Calculated properties

Ga5N3PAs in Imm2 by HSE06 (remark: doubtful) => computed electronic band gap 0.2 eV